Calculations on the F-O pair (F off-centre on a vacant Ru site and interstitial O) in Ru (P63/mmc) (96-site supercell, 3.36 Å apart, sharing no host neighbours, F beside 3 Ru, O beside 4 Ru) with PBEsol on rescaled r2SCAN geometries (remark: not checked against measurements; may include binding to the vacancy beside F; the interaction reaches far, so further shells and periodic images may matter) yield a binding energy (positive if they attract) of 0.390 eV.
With r²SCAN, we obtain for the Ni_Cu–P_Cu defect pair in cubic copper (#225) (separated by 4.39 Å, their lattice sites by 4.37 Å, 2 host atoms adjacent to both, 108-site supercell) (remark: this method missed its lab check on indium's pairs in Cu and Ag; may not be converged with the k-mesh) a binding energy (positive if they attract) of 0.005 eV.
Calculations on the Mn–Mn solute pair (both atoms on Al lattice sites) in cubic ruthenium aluminide (#221) (CsCl type, 108-site supercell, r = 5.18 Å (lattice-site distance 5.17 Å), 1 common host neighbour, ferromagnetic configuration) with RPBE on rescaled r2SCAN geometries (remark: not checked against measurements; the lone Mn would take another site where the host is poor in Ru) yield a binding energy (positive if they attract) of -0.012 eV.
Calculations on the B_i-N_i defect pair in cubic molybdenum (#229) (separated by 2.45 Å, 1 host atom adjacent to both, 6 Mo around B, 4 Mo around N, 108-site supercell) with r²SCAN (remark: not checked against measurements; the interaction reaches far, so further shells and periodic images may matter) yield a binding energy (positive if they attract) of -0.544 eV.
With PBEsol on rescaled r2SCAN geometries, we obtain for the B_i-O_i defect pair in cubic aluminum (#225) (108-site supercell, B–O distance 5.19 Å, no shared host neighbors, B coordinated by 6 Al and O by 4 Al) (remark: not checked against measurements) a binding energy (positive if they attract) of 0.040 eV.
Calculations on the C_i-N_i defect pair in cubic cobalt (#225) (108-site supercell, C–N distance 4.97 Å, no shared host neighbors, C coordinated by 6 Co and N by 6 Co) with RPBE on rescaled r2SCAN geometries (remark: not checked against measurements) yield a binding energy (positive if they attract) of -0.004 eV.
With RPBE on r2SCAN+rVV10 geometries, we obtain for a single Na adatom on suspended graphene with one C vacancy, biaxially stretched by 4% (remark: the same calculation in r2SCAN+rVV10 missed its lab check) a binding energy (at its deepest site, against the free atom, positive if bound) of 1.98 eV, an energy relative to the free atom (at the transition state for passing through) of 2.35 eV, an energy relative to an adatom on the pristine sheet (at its deepest site) of -1.16 eV and an energy relative to an adatom on the pristine sheet (at the transition state for passing through) of 3.18 eV.
Calculations on the As–O complex, with As substituting for Si and O sitting off-center in the Ni vacancy, in orthorhombic nickel monosilicide (#62) (MnP-type lattice, 96-site simulation cell, pair at r = 4.59 Å, nominal site separation 3.48 Å, coordination shells share no host atoms, 3 Si around O) with r²SCAN (remark: not checked against measurements; may include binding to the vacancy beside O) yield a binding energy (positive if they attract) of -0.023 eV.